| Crystal | Space group | Case | Functional | Remark | Result |
|---|---|---|---|---|---|
| AgInSe2 | R-3m | substitutional manganese impurity at the silver site, 25% Mn doping | MS-B86bl | doubtful: the moment doesn't fit the electron count, so bands are partly filled on this k-mesh | theoretical electronic gap between occupied and empty levels 0.000 eV |
| Al6PAs5 | C2 | neutral As vacancy (site 3 of 3), 48-atom cell | DD-r2SCANH | - | theoretical electronic gap between occupied and empty levels 0.931 eV; M_tot per cell 1 μB; maximum atom-resolved spin moment 0.068 μB |
| Ga2In3N8Y3 | Pm | neutral vacancy on the gallium sublattice (site 1 of 2), 32-atom simulation cell | DFT-PBEsol | - | theoretical electronic gap between occupied and empty levels 0.176 eV |
| La2LiO6Ru | P2_1/c | neutral lithium antisite on the lanthanum site, 40-atom simulation cell | DFT-HSE06 | not the ground state | theoretical electronic gap between occupied and empty levels 0.480 eV; M_tot per cell 10 μB; maximum atom-resolved spin moment 1.793 μB |
| åkermanite-type Ba2CoGe2O7 | - | neutral cobalt antisite on the germanium site, 24-atom simulation cell | DFT-PBEsol | - | theoretical electronic gap between occupied and empty levels 0.300 eV |
| MgCdZnO3 | P-4m2 | N substituting for O (next to 2 Cd and 2 Zn), 1 in 24 | DFT-PBEsol | - | theoretical electronic gap between occupied and empty levels 0.000 eV |
| Hg5O4Cl2 | Ibam | neutral O interstitial, 44-atom cell | DFT-PBEsol | - | theoretical electronic gap between occupied and empty levels 0.165 eV |
| As2Ba2Zn | C2/c | substitutional gallium impurity at the zinc site, site fraction 1/6 | DFT-HSE06 | - | theoretical electronic gap between occupied and empty levels 0.000 eV |
| β-O2Pb | P4_2/mnm | - | MS-PBEl | - | theoretical electronic gap between occupied and empty levels 0.000 eV |
| FePSe | P2_1/c | neutral vacancy on the iron sublattice, 48-atom simulation cell | TM | doubtful: the cells may differ in a second way, such as a distortion that only some of them made, so their differences needn't come from the stated change | theoretical electronic gap between occupied and empty levels 0.081 eV |
| GeO6Sn2Zn | R3 | substitutional aluminum impurity at the zinc site, site fraction 1/4 | DFT-r2SCAN | - | theoretical electronic gap between occupied and empty levels 0.000 eV |
| In8S3Se3Te2 | Pm | neutral indium antisite on the tellurium site (site 2 of 2), 32-atom simulation cell | r2SCAN+D4 | - | theoretical electronic gap between occupied and empty levels 0.000 eV |
| Rb2NiF4 | I4/mmm | Fe substituting for Ni, 1 in 4 | DD-RSH-CAM | - | theoretical electronic gap between occupied and empty levels 6.629 eV; M_tot per cell 2 μB; maximum atom-resolved spin moment 3.664 μB |
| Mo3S4Se4W | Imm2 | substitutional iron impurity at the molybdenum site (next to 3 S and 3 Se), site fraction 1/6 | rVV10 | - | theoretical electronic gap between occupied and empty levels 0.000 eV |
| Ba2Cu2S5U | C2/m | neutral vacancy on the barium sublattice, 30-atom simulation cell | DFT-r2SCAN | doubtful: the moment doesn't fit the electron count, so bands are partly filled on this k-mesh | theoretical electronic gap between occupied and empty levels 0.000 eV |
| Al2Ga6N5P3 | Pm | - | DFT (LDA) | - | theoretical electronic gap between occupied and empty levels 0.087 eV |
| Sc3In2AlN6 | P2/m | C substituting for N (next to 4 In and 2 Sc), 16.7% C | DFT-HSE06 | - | theoretical electronic gap between occupied and empty levels 0.000 eV |
| IrO12Y6 | R-3 | substitutional lutetium impurity at the yttrium site, site fraction 1/12 | r2SCAN50 | - | theoretical electronic gap between occupied and empty levels 5.681 eV; M_tot per cell 6 μB; maximum atom-resolved spin moment 1.445 μB |
| Al3Ga2In3P8 | Pm | neutral vacancy on the phosphorus sublattice (site 4 of 8), 32-atom simulation cell | DFT-HSE06 | - | theoretical electronic gap between occupied and empty levels 0.000 eV |
| BC8 Si | - | - | DFT (LDA) | - | theoretical electronic gap between occupied and empty levels 0.000 eV |
| As2GaIn7P6 | Pm | neutral indium antisite on the phosphorus site (site 4 of 6), 32-atom simulation cell | GAM | - | theoretical electronic gap between occupied and empty levels 0.000 eV |
| S6Se2Sn3Ti | P3m1 | substitutional antimony impurity at the tin site (site 3 of 3), site fraction 1/12 | DFT (LDA) | doubtful: the moment doesn't fit the electron count, so bands are partly filled on this k-mesh | theoretical electronic gap between occupied and empty levels 0.000 eV |
| Rb2AgFeF6 | Fm-3m | Hg substituting for Ag, 1 in 4 | B1WC | not the ground state | theoretical electronic gap between occupied and empty levels 0.878 eV; maximum atom-resolved spin moment 4.251 μB |
| Ag2CdGeTe4 | I-4 | neutral germanium antisite on the cadmium site, 32-atom simulation cell | B1WC | - | theoretical electronic gap between occupied and empty levels 0.700 eV |
| F6Fr2KNi | I4/mmm | neutral hydrogen interstitial, 30-atom simulation cell | DFT-HSE06 | - | theoretical electronic gap between occupied and empty levels 1.601 eV; M_tot per cell 4 μB; maximum atom-resolved spin moment 1.785 μB |
| orthorhombic CdCu2GeS4 | - | substitutional bismuth impurity at the cadmium site, site fraction 1/4 | HISS | - | theoretical electronic gap between occupied and empty levels 1.218 eV; M_tot per cell 1 μB; maximum atom-resolved spin moment 0.330 μB |
| CdSe4Sn3 | R-3m | - | DFT-HSE06 | - | theoretical electronic gap between occupied and empty levels 0.155 eV |
| ReSTe | I-4m2 | Ni substituting for Re, 1 in 8 | MS1 | - | theoretical electronic gap between occupied and empty levels 0.000 eV |
| Nb3Se5 | P1 | - | DFT-HSE06 | - | theoretical electronic gap between occupied and empty levels 0.000 eV |
| SrAu4Sn | F-43m | neutral Sn vacancy, 24-atom cell | DFT-r2SCAN | - | theoretical electronic gap between occupied and empty levels 0.000 eV |
| AgLaO | P4/nmm | substitutional lead impurity at the silver site, site fraction 1/8 | DFT-HSE06 | - | theoretical electronic gap between occupied and empty levels 0.000 eV |
| Al3N8Sc5 | Pmmm | substitutional carbon impurity at the nitrogen site (site 5 of 5), 12.5% C doping | AK13 | - | theoretical electronic gap between occupied and empty levels 0.000 eV |